- clean NiSi(010) (Pnma setting, b the shortest axis), Cl atom (in Cl3Nb; bonded to Nb, and to Ni of the surface) of reacted NbCl5 (split into Cl3Nb (on Ni and Si), Cl (on Si) and Cl (on Ni and Si)), coverage 0.89 per nm²: r²SCAN+rVV10 (remark: the thin slab distorts; the surface is metastable, as it has a lower form; other products may be lower) Cl–Nb bond length 2.43 angstrom, bond length between adsorbate Cl and surface Ni 2.33 angstrom, height above the topmost non-hydrogen atom of the adsorbate-free surface 2.4 angstrom